Simulation summary

| crystal | method | remark | closest Nb separation at the diffusion saddle point (lowest-barrier hop) [Å] | zTS − z_top(clean) for the lowest-barrier hop [Å] | net Bader charge at the saddle point of the lowest-energy hopping path [e] | adatom spin moment magnitude (Hirshfeld) at the lowest-barrier hopping saddle point [μB] |
|---|---|---|---|---|---|---|
| Cu/Nb(2 ML)/W(110) (single adatom, pseudomorphic film) | r2SCAN+rVV10 | the added element's arrangement is assumed | 2.53 | 2.06 | -0.40 | 0.00 |
| single Co adatom on a 1-ML pseudomorphic Nb overlayer on Mo(110) | r2SCAN+rVV10 | functionals disagree on its spin; the added element's arrangement is assumed | 2.47 | 1.99 | -0.38 | 1.95 |
| Ru/Nb(2 ML)/Ta(110) (single adatom, pseudomorphic film) | r2SCAN+rVV10 | the added element's arrangement is assumed | 2.34 | 1.74 | -0.88 | 0.00 |